Calculated properties

According to HSE06 hybrid DFT, a (10-10)-oriented film of Ge2Mn3SiZr3 (thickness: approx. 11 Å, indexing: ordered cell, substitution: Pb for outermost Ge) (remark: doubtful) has a WF of 3.89 eV.

According to optB88-vdW, substitutional selenium on the sulfur site (Se_S) (site 3 of 3) in CuLa3S7Si (space group P6_3) (substituted fraction x = 1/28) has a calculated largest spacing between adjacent energy levels near the Fermi level of 1.710 eV and a calculated E_gap (HOMO-LUMO) of 1.710 eV.

According to r2SCAN meta-GGA, substitutional gallium on the indium site (Ga_In) in InLu2Ni2 (space group P4/mbm) (substituted fraction x = 1/6) has a unit-cell parameter a of 7.217 Å, a c-axis length of 3.527 Å, a mean dopant–neighbour distance over the 14 closest atoms of 3.120 Å and a change in cell volume per atom of -1.029 %.

At the MACE-MPA-0 (machine-learned potential) level, substitutional silicon on the gallium site (Si_Ga) in GaPtSr (space group P-6m2) (substituted fraction x = 1/8) shows a substitution energy E_sub of -0.18 eV.

At the HSE06 hybrid DFT level, a neutral Zn-on-Sb antisite in Sc6ZnSb2 (space group P-62m) (27-atom cell, from the pure elements) (remark: doubtful: it includes the strain energy of another functional's geometry) shows a defect formation energy of 2.48 eV.

At the DFT (PBEsol) level, a neutral nickel vacancy defect (Va_Ni) in NiV7 (space group Im-3m) (in the nickel-rich limit, using a cell of 32 atoms) shows a defect formation energy of 2.86 eV.

At the r2SCAN meta-GGA level, N2ScZr (space group R-3m) shows a formation energy of -2.11 eV per atom.

According to vdW-DF-C09, the (110) surface of HfSiO4 (space group I41/amd) (9.3 Å film) has a VBM depth below vacuum of 7.84 eV.

According to DFT (PBEsol), MgRu5Y6 (space group Immm) (remark: without LO-TO splitting) has a highest Γ-point phonon frequency of 268 cm-1.

At the PET-OMat-S (machine-learned potential) level, a neutral Cu-on-Ag antisite in Ag2CuSnSe4 (space group I-42m) (32-atom cell, from the pure elements) shows a defect formation energy of -0.14 eV.

According to HSE06 hybrid DFT, the (110) facet of InLa5Se4 (space group I4/m) (film thickness 13.7 Å) has a WF of 2.35 eV.

According to optB88-vdW, the (110) facet of PtRh2V3 (space group P4/mmm) (film thickness 7.6 Å) (remark: doubtful: it includes the strain energy of another functional's geometry) has an E_surf of 2.78 J/m^2.